r²SCAN+rVV10 gives Nb2 Te3 (C2/m) a resistivity–mean free path product along the worst axis of 75.5 ×10⁻¹⁶ Ω m².
r²SCAN gives Ag2 Cu1 S4 Te1 (I-4) a silver 4d density of states at the Fermi energy per eV per silver atom of 0.17, a copper 3d density of states at the Fermi energy per eV per copper atom of 0.54, a tellurium 5s density of states at the Fermi energy per eV per tellurium atom of 0.40, a tellurium 5p density of states at the Fermi energy per eV per tellurium atom of 0.058 and a sulfur 3p density of states at the Fermi energy per eV per sulfur atom of 0.73.